Computed values

With r²SCAN, we obtain for Sn4GeSiO8 (P3m1) an electron effective mass of 1.06 m_e. Calculations on 4H-SiC (P63mc) (+3% biaxial strain in the (0001) plane, other dimensions held) with PBEsol+D3 yield an electron effective mass of 0.33 m_e. In experiments on unstrained SiC (4H, P63mc), the electron mass is 0.36 m_e (300 K). With PBE, we obtain for NbTaNa2Se6 (R3) an electron effective mass of 0.47 m_e. With LDA, we obtain for Al2AsSb (P-4m2) (under uniaxial strain of -1% in the [100] direction) an electron effective mass of 0.16 m_e. With PBE, we obtain for vacancy-ordered double perovskite Cs2TeCl6 (under uniaxial strain of -0.8% in the [110] direction) (remark: doubtful) an electron effective mass of 0.74 m_e. Calculations on YSiGeNbO8 (I-4m2) with PBEsol yield an electron effective mass of 2.33 m_e. With PBEsol, we obtain for FeScO3 (R-3) (remark: doubtful) an electron effective mass of 4.26 m_e. With GLLB-SC, we obtain for a free-standing 2D crystal of Hf3S4Se2 (-1.5% equibiaxial in-plane strain) (remark: doubtful) an electron effective mass of 0.41 m_e. With GLLB-SC, we obtain for a free-standing 2D crystal of MoWO6 (-1% equibiaxial in-plane strain) an electron effective mass of 0.53 m_e. With PBE, we obtain for Li5AgO2S (P4/mmm) (+0.75% uniaxial strain along [100]) (remark: doubtful) an electron effective mass of 0.75 m_e. With revPBE, we obtain for Mg4S3Te (Cm) an electron effective mass of 0.26 m_e. Calculations on Ba2ScNbO6 (P4/mmm) with optB88-vdW (remark: doubtful) yield an electron effective mass of 0.45 m_e. Calculations on GeSi5N8 (Pm) with GFN1-xTB (tight binding) yield an electron effective mass of 0.88 m_e. Calculations on ZrPCl (P3m1) with PBE+D3(BJ) yield an electron effective mass of 1.14 m_e. Calculations on a free-standing 2D crystal of SnO (-1.5% uniaxial strain along the shortest lattice vector) with r²SCAN yield an electron effective mass of 0.99 m_e. With AM05, we obtain for Mg3Cd3S4Se2 (Cm) an electron effective mass of 0.26 m_e. Calculations on CdNa2Se2 (Ibam) (cell parameters taken from Na2ZnSe2) with LDA yield an electron effective mass of 0.16 m_e. Calculations on ZnCdTe2 (R3m) (biaxially strained by +1% in the (0001) plane) with LDA yield an electron effective mass of 0.07 m_e. Calculations on Al3GaIn4N8 (Cm) (biaxially strained by +0.5% in the (001) plane) with PBE yield an electron effective mass of 0.12 m_e. Calculations on Al2Ga3P5 (Imm2) with PBEsol (remark: doubtful) yield an electron effective mass of 0.35 m_e. With PBEsol, we obtain for ZrHfSrBaO6 (R-3m) (under uniaxial strain of -2% in the [1-100] direction) an electron effective mass of 0.47 m_e. With LDA, we obtain for Mo4SeTe7 (Pm) (remark: doubtful) an electron effective mass of 0.53 m_e. Calculations on TiHfO4 (P2_1/m) (biaxially strained by +1.2% in the (010) plane) with PBE yield an electron effective mass of 1.47 m_e. With r2SCAN+D3(BJ), we obtain for Al3Ga5Se8 (P3m1) an electron effective mass of 0.57 m_e.